Compound & Case & Functional & Remark & Result \\
\hline
the reaction SiH2F2* → SiHF2* + H* on Mo(110) & - & harmonic transition-state theory on optB88-vdW//rev-vdW-DF2 & the same calculation in rev-vdW-DF2 missed its lab check on barriers; it probably has a faster way to split & 200 °C forward rate constant, log10(k/s⁻¹) 12.8; 300 °C forward rate constant, log10(k/s⁻¹) 12.8; 400 °C forward rate constant, log10(k/s⁻¹) 12.9; log10 of the reverse rate constant in s⁻¹ at 300 °C, per site at unit coverages 10.3; common logarithm of the reaction probability per molecule striking the surface from the gas at 300 °C 0.0 \\
second transition state in the aqueous cleavage of the Si-O bond of SiF3-OB(OH)3⁻ (a cluster model of borosilicate glass) by OH⁻ & 3 further explicit waters, etchant at 1 mol/L, associative path; at this point: Si-O forms & ωB97M-V/SMD//B3LYP-D4 & continuum solvation is poor at so high a charge & bond order (Wiberg) of the Si–O linkage to the departing fragment 0.67; partial charge on the central Si from IAO population analysis 1.94 e; IAO-derived partial atomic charge on the O being displaced -0.93 e; Si-O Wiberg bond order (forming bond) 0.15 \\